DFT results

Within HISS, Na_i point defect near the interface of a-Al2O3 on a-InGaZn4O7 (1.4 Å into the amorphous Al2O3 from interface 1, bonded to 6 O at charge +1) (remark: one site in one model; shallow levels aren't counted) is found to have a most stable charge state over the full EF range of the a-InGaZn4O7 bandgap of 1 e.